Calculations on Pt₃Sn(111) bonded to antifluorite-structured lithium oxide (111) with r2SCAN+rVV10 (remark: this method failed a lab check: a work of adhesion's change between two substrates) yield an interfacial cleavage energy of 0.72 J m-2, a W_adh (upper limit 2 × metal surface energy) of 0.72 J m-2 and a Young contact angle θY of 125 deg.
With DFT-r2SCAN, we obtain for a gallium nitride channel with a Ta₀.₆Ge₀.₄O₂.₃ dielectric (remark: a learned potential made the glass) a dielectric film density of 5.587 g/cm³ and a relative permittivity of the insulating film at optical frequencies of 3.335.
Calculations on hafnium(0001) bonded to Ga-terminated 211 MAX-structured Ti₂GaC(0001) with r2SCAN+rVV10 (remark: this method failed its lab check) yield an interfacial cleavage energy of 3.84 J m-2 and a W_adh (upper limit 2 × metal surface energy) of 3.84 J m-2.
Calculations on Co3Hf on amorphous HfO2 with DFT-r2SCAN (remark: a learned potential made the glass) yield a work function of the separated electrode of 3.874 eV and a rigid work of separation of 2.875 J m-2.
With r2SCAN+rVV10, we obtain for a cubic niobium monoxide (100)/orthorhombic zinc orthostannate (001) [spinel (100)] stack a shortest distance across the interface of 2.09 Å and an interface dipole potential of -0.08 eV.
Calculations on a tetragonal MnIr(110)/cubic copper(I) bromide (110) stack with r2SCAN+rVV10 (remark: this method failed a lab check: work of separation) yield a work of separation (WoS) of 2.20 J m-2.
With DFT-r2SCAN, we obtain for BaSi6 on AlGaN2(10-10) an interface energy E_int of 0.16 J m-2.
Calculations on rhodium(111) bonded to olivine-structured beryllium aluminate (100) with r2SCAN+rVV10 yield a separation between the metal and substrate slabs of 2.00 Å.
With dielectric-dependent PBE0, we obtain for a 4H-SiC channel with a Si₀.₆Al₀.₄O₁.₁N₀.₄₇ dielectric (remark: a learned potential made the glass) a computed gate dielectric bandgap of 6.282 eV.
Calculations on CoZr on a hafnium oxide substrate with DFT-r2SCAN (remark: a learned potential made the glass; this method failed a lab check: effective work function on HfO₂) yield an effective work function of 3.449 eV.
Calculations on ZrSe2 on PtS2 with r2SCAN+rVV10 with HSE06 band edges yield a conduction-band offset (ZrSe₂ minus PtS₂) of -0.641 eV.
Calculations on scandium(0001) bonded to rutile-structured ruthenium dioxide (110) with r2SCAN+rVV10 yield a separation between the metal and substrate slabs of 0.42 Å.